{"compound": "amorphous 1:4:1 indium-gallium-zinc oxide", "system": "O atom (bonded to 1 In and 3 Ga; to 1 In and 2 Ga without the defect; 2.91 Å from the defect) at an O vacancy holding two H (charge 0; as two H on metals; the missing O was bonded to 3 Ga; nearest metals Ga at 1.8 Å, Ga at 2.0 Å, Ga at 2.4 Å, Ga at 2.8 Å and Zn at 3.2 Å)", "method": "r²SCAN", "remark": "such values missed their lab check; a learned potential made the glass", "quadrupole coupling C_Q of ¹⁷O [MHz]": 5.04, "field-gradient asymmetry η": 0.24}